Simulation summary

1. LiLa2TaO6 [P21/c], -1% biaxial strain in the (001) plane: PET-MAD-S 1.6 (machine-learned potential) strain energy per atom 1.218 meV/atom, average of the two in-plane principal stresses (tension taken as positive) -1.600 GPa